First-principles data

PBE+D3(BJ) predicts that Cd₄SeTe₃ (P3m1) (biaxial ε_∥ = -1%, (0001) plane) has a calculated band-gap energy of 0.30 eV. PBE+D3(BJ) predicts that Zn₂SSe (R3m) has a V/N of 20.9 Å³/atom. DFT-LDA gives L12 ScGa3 (Pm-3m) a bulk modulus B of 91 GPa. MACE-MPA-0 (machine-learned potential) gives intermetallic SnPb₇ (Pmm2) a wavenumber of the lowest-lying optical phonon at the Brillouin zone centre (negative if imaginary) of 11.19 cm^-1. MS2 gives Ge₇Si (Cmm2) (biaxially strained by +2% in the (001) plane, cell otherwise fixed) a calculated direct band gap of 0.191 eV. DFT (r2SCAN) gives the yttrium indium aluminum oxide YIn₂AlO₆ (R3) a calculated band-gap energy of 3.21 eV. Stillinger-Weber (force field) predicts that 10H-zinc(II) sulfide (biaxial ε_∥ = +1.6%, (0001) plane) has a strain energy of 2.920 meV atom⁻¹ and a direction-averaged in-plane stress σ_ip (positive for tension) of 1.477 GPa. DFT (r2SCAN) gives the tungsten molybdenum oxide W₃MoO₁₂ (P4mm) a unit-cell parameter a of 5.288 Å, a length of lattice vector c of 8.004 Å, a calculated density of 6.228 g/cm³ and an average nearest-neighbor distance ⟨d_NN⟩ of 1.810 Å. r²SCAN+D3(BJ) gives SnPtSSe₃ (Pm) an E_f of -0.47 eV per atom. DFT (PBEsol) gives CdTi₄P₄S (I4/mmm) (16 GPa) a mean density of states in a window of roughly ±0.2 eV centred on E_F of 0.572 states/eV per atom. DFT (PBE) gives Hf3Sn3N8 (R-3m) (-1% biaxial strain in the (11-20) plane) a V/N of 13.4 Å³/atom. DFT (PBE) predicts that cubic CsPbF3 (Pm-3m) (-1.5% biaxial strain in the (001) plane) (remark: doubtful; without LO-TO splitting) has a highest Γ-point phonon frequency of 192 cm^-1. PBE+rVV10L predicts that a sheet of SiSe2 has an electron affinity χ of 5.23 eV. DFT (PBEsol) gives the lithium vanadium oxide LiVO₂ (R-3m) (uniaxial [0001] strain of -3%, laterally clamped) (remark: without LO-TO splitting) a highest Γ-point phonon frequency of 629 cm^-1. DFT (PBEsol) gives the potassium sodium cobalt selenide KNaCo₄Se₄ (C2/m) a magnetic moment per atom of 0.40 Bohr magnetons per atom. MACE-MPA-0 (machine-learned potential) predicts that the lead calcium ruthenium oxide PbCaRuO₄ (I4mm) has a wavenumber of the lowest-lying optical phonon at the Brillouin zone centre (negative if imaginary) of -62.13 cm^-1.